First-principles data

At the HSE level, Cu2ZnGeTe4 (space group I-42m) shows a heat of formation of -0.31 eV atom⁻¹. At the r²SCAN level, ordered Mg0.5Zn0.5Hf0.5Ti0.5N2 (space group P2/m) ((001) biaxial strain, ε = +2.4%) shows an energy relative to the unstrained structure of 17.11 meV/atom and an avg. in-plane stress (+ = tension) of 10.44 GPa. According to BEEF-vdW, W2MoC2Si (space group Cm) has a N(E) within ~0.2 eV of E_F of 0.245 states/eV per atom. According to rVV10, MoZr3STe7 (space group P3m1) (remark: without LO-TO splitting) has a highest phonon wavenumber at q = 0 (without LO–TO splitting) of 273 cm^-1. At the SG4 level, LiSr2AsO (space group P4/mmm) shows a G_H of 43.64 GPa, a Hill Young's modulus E_H of 104.1 GPa, a c11 of 129.3 GPa, a c12 of 26.83 GPa, a c13 of 26.91 GPa and a c33 of 93.73 GPa. At the WC level, Cd2PCl2 (space group C2/m) shows a heat of formation of -0.70 eV atom⁻¹. At the GGA-PBEsol level, CsRbAg2S2 (space group P4mm) shows a cell volume per atom of 25.7 Å³/atom. According to SevenNet-0 (machine-learned potential), Hf3Si4C7 (space group R3m) has a G_H of 60.77 GPa, a Hill Young's modulus E_H of 164.9 GPa, a c11 of 313.2 GPa, a c12 of 143.1 GPa, a c13 of 118.8 GPa and a c33 of 337.4 GPa. According to PET-OMat-S (machine-learned potential), Nb2RhSi2 (space group P4/mbm) (remark: without LO-TO splitting) has a highest phonon wavenumber at q = 0 (without LO–TO splitting) of 461 cm^-1. According to MACE-MPA-0 (machine-learned potential), Ga5AlN6 (space group Cmmm) (+2% equibiaxial strain in (001), other strain components zero) has an energy relative to the unstrained structure of 10.16 meV/atom and an avg. in-plane stress (+ = tension) of 8.101 GPa. According to GGA-PBEsol, MoWO5 (space group Amm2) has a ρ(300 K) of 12.6 μΩ-cm. According to GW (G0W0@r2SCAN), InGa2AlSb4 (space group P-42m) has a calculated smallest direct gap of 0.847 eV.